Ge vacancy near the SiO2/Si0.75Ge0.25(110) interface (Si0.75Ge0.25 strained to Si), depth in Si0.75Ge0.25 = 4.8 Å relative to interface 1, first-shell neighbours 1×Ge, 3×Si by hybrid DFT (HSE06) (remark: one site in one model; one charge is only metastable; a nearby site is lower; a lower state of another sort isn't counted; this method missed its lab check) → vertical CTL from q = +1 to q = 0 with respect to the Si0.75Ge0.25 VBM -0.06 eV, reorganisation energy released in charge state 0 after vertical charge transition from +1 0.28 eV, 1D configuration coordinate offset ΔQ, charge states +1/0 6.7 amu^½ Å
Au on Si's site near the interface of pseudomorphic Si0.75Ge0.25 on Si(001), Si side of interface 1, 2.0 Å in, site bound to 4 Si by hybrid DFT (HSE06) (remark: one site in one model; one charge is only metastable) → vertical CTL from q = +2 to q = +1 with respect to the Si0.75Ge0.25 VBM -0.24 eV, reorganisation energy released in charge state +1 after vertical charge transition from +2 0.11 eV, 1D configuration coordinate offset ΔQ, charge states +2/+1 2.0 amu^½ Å